TaNb₂TiCo₈ (space group P3m1)
functional: AM05
density of states within about 0.4 eV of the Fermi energy: 1.520 states/eV per atom
DOS spin polarization near EF: -11.55 %
maximum local spin moment: 0.996 μB